Calculated properties

Compound	System	Method	Remark	ΔE of dissociation at 0 K [eV]
gas-phase dissociation Zr(OMe)3(SMe)⁻ → Zr(OMe)2(SMe)⁻ + OCH3	-	ωB97M-V//ωB97X-D3(BJ)	not checked against measurements; the ion is at best metastable; a dipole-bound anion wouldn't show in this basis	4.39
reaction RuHCl2⁺(g) → RuCl2⁺(g) + H(g)	-	ωB97M-V//ωB97X-D3(BJ)	not checked against measurements	2.26
gas-phase dissociation LaMe2(OH)⁺ → LaMe2⁺ + OH	-	ωB97M-V//ωB97X-D3(BJ)	not checked against measurements	3.36
Mo(CO)5⁻ + N2 dissociation channel of gas-phase Mo(CO)5(N2)⁻ (a loose complex of fragments)	-	ωB97M-V//ωB97X-D3(BJ)	not checked against measurements	0.04
gas-phase dissociation InH2(tBu)⁻ → InH2 + tBu⁻	-	ωB97M-V//ωB97X-D3(BJ)	not checked against measurements	2.92
the gas-phase dissociation YCl2(NEtMe)⁺ (rearranged) → YCl2 + NEtMe⁺ (rearranged)	-	ωB97M-V//ωB97X-D3(BJ)	not checked against measurements	1.29
rearranged RhI2⁺ → RhI + I⁺ (gas phase)	-	ωB97M-V//ωB97X-D3(BJ)	not checked against measurements; includes a large, rough spin-orbit shift	3.48
gas-phase dissociation HfCpCl2⁺ → HfCl2⁺ + Cp	-	ωB97M-V//ωB97X-D3(BJ)	not checked against measurements	5.48
the gas-phase dissociation TaCl3(NEtMe)⁺ → TaCl3 + NEtMe⁺ (rearranged)	-	ωB97M-V//ωB97X-D3(BJ)	not checked against measurements; a ground state's spin is unsure; spin-contaminated	2.48
gas-phase dissociation FeCp(SiH3)(CO)⁻ → FeCp(CO) + SiH3⁻	-	ωB97M-V//ωB97X-D3(BJ)	not checked against measurements	2.10
gas-phase dissociation InMe3(SMe2)⁺ → InMe2(SMe2)⁺ + CH3	-	ωB97M-V//ωB97X-D3(BJ)	not checked against measurements	0.42
anion fragmentation (Hf(NCO)4⁻ → Hf(NCO)3 + NCO⁻, gas phase)	-	ωB97M-V//ωB97X-D3(BJ)	not checked against measurements	3.27
reaction ReOBr⁺(g) → ReBr(g) + O⁺(g)	-	ωB97M-V//ωB97X-D3(BJ)	not checked against measurements; unsure, as CCSD(T) disagrees; includes a large, rough spin-orbit shift; a ground state's spin is unsure	11.58
gas-phase reaction MoO2F2⁻ → MoOF2⁻ + O	-	ωB97M-V//ωB97X-D3(BJ)	not checked against measurements; unsure, as CCSD(T) disagrees	6.53
loss of O⁻ from gaseous MoO2F⁻ to give MoOF	-	ωB97M-V//ωB97X-D3(BJ)	not checked against measurements	6.96
gas-phase dissociation Si(nPr)(OMe)3⁺ → Si(OMe)3 + nPr⁺ (rearranged)	-	ωB97M-V//ωB97X-D3(BJ)	not checked against measurements	2.23
gas-phase dissociation SbH2Et⁺ → SbHEt⁺ + H	-	ωB97M-V//ωB97X-D3(BJ)	not checked against measurements	2.00
gas-phase dissociation AlCl3(NMe3)⁻ (in loosely held pieces) → AlCl2(NMe3)⁻ + Cl	-	ωB97M-V//ωB97X-D3(BJ)	not checked against measurements	4.33
loss of I⁻ from gaseous WO2I⁻ to give WO2	-	ωB97M-V//ωB97X-D3(BJ)	not checked against measurements; spin-contaminated	3.07
gas-phase dissociation In(NMe2)3⁻ → In(NMe2)2⁻ + NMe2	-	ωB97M-V//ωB97X-D3(BJ)	not checked against measurements	1.17
gas-phase dissociation HfCl4(OMe2)⁻ → HfCl3(OMe2) + Cl⁻	-	ωB97M-V//ωB97X-D3(BJ)	not checked against measurements	2.30
gas-phase dissociation Hmmp⁺ → (CH3)2COH⁺ + CH2OMe	parent molecule: 1-methoxy-2-methyl-2-propanol	ωB97M-V//ωB97X-D3(BJ)	not checked against measurements	0.84
gas-phase dissociation COBr2⁺ (in loosely held pieces) → CBr2⁺ + O	-	ωB97M-V//ωB97X-D3(BJ)	not checked against measurements	5.72
the gas-phase dissociation CH2=CHCN⁺ → C2H3 + CN⁺	parent molecule: acrylonitrile	ωB97M-V//ωB97X-D3(BJ)	not checked against measurements	9.14